Task: estimate the TASK result for an In vacancy near the interface of HfO2 on In-terminated InAs(001) (3.5 Å into the InAs from interface 2, the lower cation-terminated (001) face of InAs against HfO2, at a site bonded to 4 As) (remark: one site in one model; a nearby site is lower; a lower state of another sort isn't counted; not converged with the cell's size; the same calculation in HSE06 missed its lab check).
Answer: transition level above valence band of InAs (-1/-3) 0.47 eV